When Ag3AsSe4 (P-43m) (-2.4% biaxial strain in the (111) plane) is calculated with PET-OMAD-S (machine-learned potential) (remark: without LO-TO splitting), the maximum zone-center phonon frequency (no LO-TO splitting) is 236 1/cm.

When Ta3NbAs4Se4 (Pm) is calculated with DFT (LDA), the DOS near E_F (about ±0.4 eV) is 0.542 states/eV per atom.

We ran rev-vdW-DF2 on Pd3Pt2 (I4/mmm, #139) (+0.5% biaxial strain in the (110) plane) and found that its DOS near E_F (about ±0.2 eV) is 1.932 states/eV per atom.

When Ge2TeS2Se (Cm, #8) is calculated with r2SCAN+D3(BJ), the heat of formation is -0.3 eV per atom.

We ran HISS on Sc2AgAl (Cmcm) (on the lattice of Sc2AgZn) and found that its DOS near E_F (about ±0.2 eV) is 0.477 states/eV per atom.

We ran DFT-r2SCAN on Zr2NbCN2 (Imm2, #44) and found that its DOS near E_F (about ±0.2 eV) is 0.315 states/eV per atom, its ħω_p (directional average) is 6.448 eV and its directionally averaged resistivity–mean free path product is 9.403 10⁻¹⁶ Ω m².

When Cd3Hg2Zn3S8 (P3m1) is calculated with DFT-HSE06 (remark: without LO-TO splitting), the maximum zone-center phonon frequency (no LO-TO splitting) is 333 1/cm.

Experimentally, BiAlO3 (rhombohedral, R3c) has a static permittivity of 94.2 (ceramic, 298 K). When BiAlO3 (C2/m, #12) is calculated with DFT-r2SCAN, the ε_s is 20.